Computed values

## Y4Co7Sn6 (Im-3m)
r2SCAN meta-GGA results
largest on-site spin moment (sphere-integrated): 1.65 μB

## La2Co2Sn (Cmmm)
r2SCAN meta-GGA results
largest on-site spin moment (sphere-integrated): 1.64 μB

## Ti4TaZn5 (P4/mmm)
r2SCAN meta-GGA results
largest on-site spin moment (sphere-integrated): 0.76 μB

## K2LiVBr6 (C2/m)
r2SCAN+U+rVV10 results
largest on-site spin moment (sphere-integrated): 1.84 μB

## La3CoGaS7 (P63)
r2SCAN meta-GGA results
largest on-site spin moment (sphere-integrated): 2.41 μB
ΔE (lowest non-altermagnetic order minus lowest altermagnetic order): -12 meV per magnetic atom

## Fe2(HPO3)3 (P63/m)
r2SCAN+U results
largest on-site spin moment (sphere-integrated): 4.01 μB
average spin splitting in the highest 1 eV of occupied states: 0.015 eV
mean spin-splitting energy over the first 1 eV of the unoccupied bands: 0.005 eV
ΔE (lowest non-altermagnetic order minus lowest altermagnetic order): 1.2 meV per magnetic atom

## Ba3SrRu2O9 (C2/c)
r2SCAN meta-GGA results
largest on-site spin moment (sphere-integrated): 1.43 μB
ΔE (lowest non-altermagnetic order minus lowest altermagnetic order): -16 meV per magnetic atom

## Na5CoO2Se (P4/mmm)
r2SCAN meta-GGA results
largest on-site spin moment (sphere-integrated): 1.69 μB